{"formula": "ferroelectric lithium niobate", "case": "Br_O defect", "xc": "r2SCAN meta-GGA", "unpaired electrons (charge +7)": 0.0, "unpaired electrons (charge +5)": 0.0, "unpaired electrons (charge +1)": 0.0, "unpaired electrons (charge 0)": 1}
{"formula": "TiSi", "sg": "Pnma", "case": "Mg on Ti's site", "xc": "r2SCAN meta-GGA", "Bader charge of Mg [e]": 1.63, "magnetic moment of Mg [μB]": 0, "relaxation volume [Å³]": 4.8, "shortest Mg-Si distance [Å]": 2.58, "shortest Mg-Ti distance [Å]": 3.16}
{"formula": "TS for the abstraction AlCl₃ + GeH₃ → AlCl₂ + GeH₃Cl in the gas phase", "case": "doublet pathway", "xc": "ωB97X-D3(BJ)", "magnitude of the imaginary frequency [cm-1]": 461, "Al-Ge distance (additional bond between the two reactants) [Å]": 4.33, "Al-Ge Mayer bond order (additional bond between the two reactants)": 0.24, "total Hirshfeld charge on the first reactant's atoms [e]": -0.15, "net spin population on the first reactant's atoms": 0.58}
{"formula": "amorphous In-Ga-Zn-O (In:Ga:Zn = 5:1:6)", "case": "metal with a share of the trapped electrons at interstitial H (charge -1; with two electrons trapped on metals)", "xc": "r2SCAN meta-GGA", "remark": "such values missed their lab check, which had only other elements; a learned potential made the glass; most sites may ionize in a larger cell; some sites aren't minima in HSE06; most sites include a lasting rearrangement of the glass; most sites are probably less stable than at charge +1", "size of the quadrupole coupling C_Q of ¹¹⁵In (mean over the 6 sites where it's bonded to 5 O) [MHz]": 274}
{"formula": "m-hafnium oxide", "case": "Liᵢ–Y_Hf pair, charge -1, spin 1/2, about C1 symmetry, nucleus: Hf with 7 O at 2.06 to 2.27 Å and 1 Li at 2.44 Å, with the most spin", "xc": "HSE06 hybrid DFT", "remark": "this charge is never the stable one", "net spin on the atom (in its Voronoi cell) [electrons]": 0.283, "net s spin on the atom (in its PAW sphere) [electrons]": 0.002, "net p spin on the atom (in its PAW sphere) [electrons]": 0.004, "net d spin on the atom (in its PAW sphere) [electrons]": 0.240}
{"formula": "Pt(CH3)3Cp adsorbed on Pt(111)", "xc": "RPBE//rev-vdW-DF2", "remark": "the same calculation in rev-vdW-DF2 missed its lab check", "formation energy (against Pt(CH3)3Cp(g)) [eV]": 0.25, "formation energy (against Pt(s), CH4(g) and H2(g)) [eV]": 10.33}
{"formula": "diamond cubic Si", "sg": "Fd-3m", "case": "Au on Si's site next to interstitial Li, charge -1, spin 1/2, about C1 symmetry, nucleus: Si with 3 Si at 2.34 to 2.37 Å, 1 Au at 2.44 Å and 1 Li at 2.71 Å, with the most spin", "xc": "r²SCAN on HSE06 geometries", "net spin on the atom (in its Voronoi cell) [electrons]": 0.242}
{"formula": "amorphous In2O3", "case": "reaction In-O + CH3OH → In-OCH3 + H-O of one molecule with one In-O bond, at one 2.24 Å bond picked for a low transition state, with the attacked In bonded to 5 O, and the leaving O to 4 In at angles of 97°, 101° and 135° to the bond", "xc": "rev-vdW-DF2 on r²SCAN+rVV10 geometries", "remark": "the same calculation in r2SCAN+rVV10 missed its lab check on reaction energies; a learned potential made the glass; other bonds change too; the search is unsure in glasses with a metal; the molecule falls apart with no barrier", "reaction energy (from the free gas and the empty glass, negative if favourable) [eV]": 2.22}
{"formula": "tetragonal SrTiO₃(001) surface with TiO₂ termination, bare to begin with, plus 7.4 adsorbed HCl per nm²", "case": "reaction HCl(g) → HCl(surface, split or whole), 1.21 nm² supercell", "xc": "RPBE//r²SCAN+rVV10", "remark": "not checked against measurements; a rebuilt layer, which a real surface needn't reach", "mean reaction energy (from zero up to this coverage) [eV]": -0.96, "mean reaction energy (from 5.0 per nm² up to this coverage) [eV]": -0.86}
{"formula": "protonolysis reaction RuCl₄(g) + HCOOH(g) → Ru(HCOO)Cl₃(g) + HCl(g)", "xc": "ωB97X-D3(BJ) (ωB97X-V for some structures)", "remark": "a ground state's spin is unsure", "reaction entropy at 298 K and 1 bar [J/(mol K)]": -13.8, "zero-point contribution to the reaction enthalpy [kJ/mol]": -9.7}
{"formula": "pyridine adsorbed on GaAs(100)-(2×2), ending in As-S pairs", "case": "not dissociated, surface concentration 0.78E14 cm-2", "xc": "r²SCAN+rVV10", "deformation energy of the surface [eV]": 0.35, "deformation energy of the adsorbate [eV]": 0.02, "interaction energy of the deformed adsorbate and surface [eV]": -1.23, "nonlocal dispersion term of the adsorption energy [eV]": -0.36}
{"formula": "tetragonal ordered Ga₀.₅Al₀.₅Sb", "sg": "No. 115", "case": "As_Ga defect, ordered alloy", "xc": "G₀W₀@r²SCAN + r²SCAN+rVV10 relaxation energies", "remark": "a charge may not be stable; spin-orbit coupling matters here, and is left out; not converged with the cell's size; not checked against measurements", "transition level above valence band (+2/+1) [eV]": 0.17}
{"formula": "baddeleyite (zirconia)", "case": "V_O–Ti_Zr pair, charge +1, spin 1/2, on the O site with 3 Zr at a mean 2.09 Å, about C1 symmetry, nucleus: O with 1 Ti at 2.02 Å and 3 Zr at 2.15 to 2.27 Å, 2.02 Å from the atom with the most spin", "xc": "PBEsol on HSE06 geometries", "isotropic ¹⁷O hyperfine coupling a [MHz]": -0.56, "axial ¹⁷O hyperfine coupling b (A∥ = a + 2b) [MHz]": -3.00, "quadrupole coupling eQVzz/h of ¹⁷O [MHz]": -0.90, "net spin on the atom (in its Voronoi cell) [electrons]": 0.016}
{"formula": "amorphous indium gallium oxide with an atomic In:Ga ratio of 2:1", "case": "Ga atom (bonded to 5 O; 2.27 Å from the defect) at interstitial H (charge -1; as a hydroxyl; nearest metals Ga at 2.3 Å, Ga at 2.4 Å, In at 2.6 Å, In at 2.8 Å and Ga at 3.0 Å)", "xc": "r2SCAN meta-GGA", "remark": "not checked against measurements; a learned potential made the glass; it may ionize in a larger cell; metals trap two of the electrons, and in HSE06 such forms are almost never as stable as charge +1; includes a lasting rearrangement of the glass; without the cell's charged background, about 0.2 eV higher per unit of positive charge; with the core hole its sign may differ", "initial-state Ga 1s binding-energy shift (relative to its element's mean in the defect-free film) [eV]": -0.49, "initial-state Ga 1s binding-energy shift (relative to the same atom without the defect) [eV]": -0.43}
{"formula": "hydroxylated TiO₂ (anatase) (001), 4.7 terminal OH/nm^2", "case": "reaction O-H* + Sn(NMe2)4 → O-Sn(NMe2)3* + HNMe2 (first ligand exchange), 1.28 nm² supercell", "xc": "rev-vdW-DF2//r²SCAN+rVV10", "remark": "r2SCAN+rVV10 missed its lab check on barriers; a barrierless path may exist; a higher saddle may lie on the way; other bonds change too; the saddle covers only a later part of the step", "overall barrier (largest rise from any state to a later one, desorption included) [eV]": 0.34}
{"formula": "tetragonal KNbO₃(001) thin film (space group P4mm) with iron (001) top and bottom electrodes shorted together", "case": "17-cation-layer film, NbO₂ termination, bcc-Fe strained to the film lattice, abrupt monodomain model", "xc": "LDA on r²SCAN+rVV10 geometries", "remark": "the same calculation in r2SCAN+rVV10 missed its lab check; sensitive to the k-mesh; carriers spilled into the film in r2SCAN+rVV10, so barriers and fields reflect a pinned band edge, not the interface; includes any change in the interface's bonding", "change in the electron barrier on polarization switching (pointing away from the electrode minus toward it) [eV]": 0.60}
{"formula": "Rh", "sg": "Fm-3m", "case": "randomly placed Ti atoms on Rh sites, 12.0 per 100 lattice sites", "xc": "DFT (PBEsol)", "density [g/cm³]": 11.7, "volume change from the perfect crystal with as many sites (uncertain by 0.5 points or more) [%]": 1.3}
{"formula": "α-cristobalite SiO₂(101) slab with single (Q3) silanols at a coverage of 4.9 nm⁻²", "case": "surface O atom (bonded to H and Si, and to Ga of the adsorbate; level with the adsorbate-free surface's top heavy atom) beside the adsorbed product of the step O-GaEt2* → O-Ga(CH2CH2)* + C2H6 (earlier: GaEt3 binds at O-H and loses Et as C2H6), surface coverage 0.61 nm⁻²", "xc": "r²SCAN+rVV10", "remark": "the product may have lower forms", "bond length O-H [Å]": 0.97, "bond length O-Si [Å]": 1.68, "bond length O-Ga (to the adsorbate) [Å]": 2.10}
{"formula": "MgZn7Se8", "sg": "F-43m", "case": "Ta on Mg's site, an ordered alloy", "xc": "r²SCAN with HSE06 band edges", "remark": "spin-orbit coupling matters here, and is left out; less sure for a partly filled d or f shell; an unsure finite-size correction; the host's gap may be too narrow", "transition level above valence band (+3/+2) [eV]": 0.61, "transition level below conduction band (+3/+2) [eV]": 1.88}
{"formula": "(110) silicon with HfO₂ over an interlayer of SiO₂", "case": "Hf atom (bonded to 5 O at 2.00 to 2.18 Å and 1 H at 2.04 Å; bonded to the added H; 4.0 Å into the amorphous HfO2 from the SiO2/HfO2 interface nearest the channel's lower face) at interstitial H (charge -1; 3.7 Å into the amorphous HfO2 from the SiO2/HfO2 interface nearest the channel's lower face) in a stack", "xc": "HSE06 ΔSCF", "remark": "atoms' shifts narrowly missed their lab check; one small model of the interface; includes a wider rearrangement of the stack; a final state kept from drawing electrons into an empty level; the frozen core made Hf's shifts 21% too large in test molecules", "core-level Hf 4f binding-energy shift (relative to the mean line inside the amorphous HfO2 without the defect) [eV]": -0.29}
{"formula": "trigonal divanadium nitride", "sg": "No. 162", "case": "molybdenum impurity atoms dissolved, chemical potentials bounded by the elemental phases or spontaneous vacancy formation, competing compounds not considered", "xc": "r2SCAN meta-GGA", "remark": "not checked against measurements", "equilibrium activation energy of diffusion as an interstitial, from its most stable site (V-rich) [eV]": 6.43, "equilibrium activation energy of diffusion as an interstitial, from its most stable site (N-rich) [eV]": 8.07}
{"formula": "cubic diamond (carbon)", "case": "Cl_C defect, total magnetization (μB): 1 for q = +2, 2 for q = +1", "xc": "HISS", "remark": "the spin is unsure; such values missed their lab check", "emission width at 0 K (hole capture at charge +1) [eV]": 0.37}
{"formula": "uncovered (110) face of molybdenum", "case": "I atom (bonded to Ti, and to 3 Mo of the surface; one of 2 alike) of intact adsorbed TiI4, surface coverage 0.89 nm⁻²", "xc": "r²SCAN ΔSCF on r²SCAN+rVV10 geometries", "remark": "not checked against measurements; partly dissociated, with a bond stretched by over 18%; at best metastable, as a reacted form is lower", "core-level I 3d5/2 binding-energy shift (relative to I bonded to Ti in gaseous titanium tetraiodide, after adding the adsorbate-free surface's work function) [eV]": -1.13, "initial-state part of the I 3d5/2 shift (relative to I bonded to Ti in gaseous titanium tetraiodide, after adding the adsorbate-free surface's work function) [eV]": 1.16, "final-state (screening) part of the I 3d5/2 shift (relative to I bonded to Ti in gaseous titanium tetraiodide, after adding the adsorbate-free surface's work function) [eV]": -2.29}
{"formula": "a bilayer of ZrSSe (Se-Zr-S from the bottom) on ZrSe2 in AbC BaC stacking", "case": "sites lettered from the bottom, anions in capitals, strained to a common lattice", "xc": "r²SCAN+rVV10", "remark": "not checked against measurements", "valence band maximum relative to the vacuum above (at Γ) [eV]": -5.908, "share of the valence band maximum on layer 1 from the bottom [%]": 99, "share of the valence band maximum on layer 2 from the bottom [%]": 1, "conduction band minimum relative to the vacuum above (at M) [eV]": -5.180, "share of the conduction band minimum on layer 1 from the bottom [%]": 99, "share of the conduction band minimum on layer 2 from the bottom [%]": 1}
{"formula": "amorphous indium zinc oxide with an atomic In:Zn ratio of 1:3", "case": "Zn atom (bonded to 4 O; 2.75 Å from the defect) at interstitial H (charge -1; as a hydroxyl; nearest metals Zn at 2.3 Å, Zn at 2.4 Å, Zn at 2.4 Å, In at 2.7 Å and Zn at 2.8 Å)", "xc": "r2SCAN meta-GGA", "remark": "such values missed their lab check; a learned potential made the glass; it may ionize in a larger cell; metals trap two of the electrons, and in HSE06 such forms are almost never as stable as charge +1; includes a lasting rearrangement of the glass", "quadrupole coupling C_Q of ⁶⁷Zn [MHz]": -7.2, "field-gradient asymmetry η": 0.49}
{"formula": "an N dangling bond (backed by two Si) near the interface of nitrided SiO2 on Si0.75Ge0.25(110) strained to Si", "case": "0.3 Å into the amorphous SiO2 from interface 2, total charge -1, reaction: N-H + H in a bond of the channel → bare N + H2", "xc": "HISS", "remark": "one path at one site in one model; the bonds that change differ from those named; not checked against measurements", "forward barrier [eV]": 1.38, "reverse barrier [eV]": 0.74, "reaction energy (final less initial state) [eV]": 0.63}
{"formula": "clean (10-10) surface of GaN", "case": "surface Ga atom (bonded to 3 N, and to C of the adsorbate; 0.1 Å above the adsorbate-free surface's top heavy atom; one of 2 alike) beside reacted AlMe3 (split into CH3Al (on Ga and N) and 2 × CH3 (on Ga)), surface coverage 1.01 nm⁻²", "xc": "HSE06 ΔSCF on r²SCAN+rVV10 geometries", "remark": "its lab check passed, but had no case like this; its calibration, in a metal, may not carry over; other products may be lower", "core-level Ga 2p3/2 binding energy (from the vacuum level of the adsorbate-free surface, calibrated to one measured line) [eV]": 1121.54}
{"formula": "H₃O⁺-mediated Si–N bond hydrolysis in SiF₃–N(CH₃)SiH₃ (SiCN cluster model) in aqueous solution", "case": "associative pathway, 3 additional explicit waters, etchant concentration 1 mol/L", "xc": "LC-ωPBE-D3(BJ)/SMD//B3LYP-D4", "remark": "this method missed its lab check; in ωB97M-V/SMD it lies below a neighboring minimum, so is no barrier from that side", "Gibbs energy of the third transition state relative to the separated reactants (H transfer, 25 °C) [kJ/mol]": 13.0}
{"formula": "CH₃CH(CH₃)OH on (0001)-oriented ruthenium with a preadsorbed MeCp density of 1.9 × 10¹⁴ cm⁻²", "case": "supercell area of 1.59 nm²", "xc": "rev-vdW-DF2", "shortest bond from adsorbate O to surface Ru [Å]": 2.38, "longest C-C bond length within the adsorbate [Å]": 1.52, "C-O bond length within the adsorbate [Å]": 1.46}
{"formula": "4H-SiC (P63mc) with S on 6.25% of the Si sites (3.0×10²¹ cm⁻³)", "case": "periodic array of neutral dopants, site beside 4 C (quasi-cubic), at the undoped r2SCAN lattice, site symmetry m, no spin-orbit coupling", "xc": "r2SCAN meta-GGA", "remark": "not checked against measurements; other states lie between the host-like edges", "calculated change in the band gap on doping (between the host-like band edges) [eV]": -0.063}
{"formula": "amorphous In-Zn oxide (In:Zn = 1:5)", "case": "In atom (bonded to 6 O at 2.13 to 2.23 Å), defect-free, quenched sample 3", "xc": "HSE06 on r²SCAN geometries", "remark": "such values missed their lab check, which had only other elements; a learned potential made the glass", "quadrupole coupling C_Q of ¹¹⁵In [MHz]": 104}
{"formula": "polar o-Hf₀.₅Zr₀.₅O₂ with 12.5% of the cations replaced by Ce", "case": "(001) thin film, in-plane biaxial strain +2%, one Hf₁₄Zr₁₄Ce₄O₆₄ quasirandom supercell, homogeneous ferroelectric switching along the polar/spacer layer-exchange path", "xc": "r²SCAN+rVV10", "remark": "this method missed its lab check; the path passes a structure below both polar states; real films switch at far lower fields", "intrinsic coercive field from the path's steepest slope (forward) [MV/cm]": 12.8, "intrinsic coercive field from the path's steepest slope (backward) [MV/cm]": 14.4}